- bare (0001) face of ruthenium, (1,3-cyclohexadiene)(p-cymene)ruthenium adsorbed on a full inhibitor layer of acetylacetone (enol) (bound by Hacac → C5H7O2* + ½ H2; 2.5 per nm²), slab cell with a surface area of 1.57 nm²: r2SCAN+rVV10 d_min(H_molecule–O_inhibitor) 2.19 Å, vertical distance of the precursor's Ru above the undisturbed layer's highest heavy atom 0.1 Å, net molecular charge in the adsorbed state (Bader partitioning) 0.01 e
- non-crystalline SiO2 with 4.1 surface OH groups per square nanometer, (1-ethyl-1,4-cyclohexadiene)(ethylbenzene)ruthenium adsorbed on a full inhibitor layer of butylphosphonic acid (bound by BuPO3H2 + OH* → PC4H10O3* + H2O; 3.4 per nm²), slab cell with a surface area of 1.45 nm²: r2SCAN+rVV10 (remark: one patch of a glass that a learned potential made; the slab has a lower form) d_min(H_molecule–O_inhibitor) 2.36 Å, vertical distance of the precursor's Ru above the undisturbed layer's highest heavy atom 0.5 Å, net molecular charge in the adsorbed state (Bader partitioning) 0.02 e